Computed values

At the optB88-vdW level, a neutral W vacancy in V3W (P4/mmm) (32-atom cell) shows a near-Fermi-level density of states (DOS, window half-width ≈ 0.4 eV) of 1.330 states/eV per atom.
At the r²SCAN+rVV10 level, gold replacing iridium (AuIr) in D019 WIr₃ (substituted fraction x = 1/18) shows a near-Fermi-level density of states (DOS, window half-width ≈ 0.4 eV) of 0.572 states/eV per atom.
At the HSE06 level, iridium replacing aluminum (IrAl) (6-fold site) in δ-Pd₂Al₃ (substituted fraction x = 1/18) shows a near-Fermi-level density of states (DOS, window half-width ≈ 0.4 eV) of 0.276 states/eV per atom.
At the r2SCAN level, hexagonal ScAg₃Zn₂ (#194) shows a near-Fermi-level density of states (DOS, window half-width ≈ 0.4 eV) of 0.482 states/eV per atom.
According to r²SCAN-L, nitrogen replacing oxygen (NO) (site 1 of 2) in tetragonal Nb₄O₅ (#137) (with 2.5% nitrogen) has a near-Fermi-level density of states (DOS, window half-width ≈ 0.4 eV) of 0.330 states/eV per atom.
At the GAM level, CaCuO2 (Cmmm) shows a near-Fermi-level density of states (DOS, window half-width ≈ 0.4 eV) of 0.240 states/eV per atom.
According to TM, a neutral vacancy on the iridium sublattice (VIr) in tetragonal IrIn₅ (#140) (24-atom host supercell) has a near-Fermi-level density of states (DOS, window half-width ≈ 0.4 eV) of 0.390 states/eV per atom.
According to r²SCAN+rVV10, aluminum replacing nickel (AlNi) (8-fold site) in tetragonal Hf₂IrNi₃Si₄ (#115) (substituted fraction x = 1/12) has a near-Fermi-level density of states (DOS, window half-width ≈ 0.4 eV) of 0.324 states/eV per atom.